Computed values

free-standing (100) slab of polar orthorhombic (Pca21) Hf<sub>0.5</sub>Zr<sub>0.5</sub>O<sub>2</sub> with 6 cation layers, 2 HF adsorbed for every 26 Å² of each face, alternately stacked Hf and Zr planes, polar direction parallel to c
functional: HSE06 on r2SCAN+rVV10 geometries
remark: not checked against measurements; sensitive to the arrangement of H
electron potential energy in vacuum outside the positive polar surface minus that outside the negative one: -0.20 eV
ΔIP vs. bare film (bulk VBM reference, mean of both surfaces): -0.23 eV

free-standing (111) slab of polar orthorhombic (Pca21) ZrO<sub>2</sub> with 4 cation layers, P ∥ c, 4 H<sub>2</sub>O(ads) per face and 1 H⁺ transferred (+ face → − face) per 46 Å² cell
functional: r2SCAN on r2SCAN+rVV10 geometries
remark: not checked against measurements; some molecules are loosely bound and turn easily; sensitive to the arrangement of H
electron potential energy in vacuum outside the positive polar surface minus that outside the negative one: 0.79 eV

free-standing (011) slab of polar orthorhombic (Pca21) HfO<sub>2</sub> with 8 cation layers, polar axis [001], adsorbed species: OH⁻ (positive face) and H⁺ (negative face), 1 each per 37 Å²
functional: PBEsol on r2SCAN+rVV10 geometries
remark: not checked against measurements; sensitive to the arrangement of H
electron potential energy in vacuum outside the positive polar surface minus that outside the negative one: 1.17 eV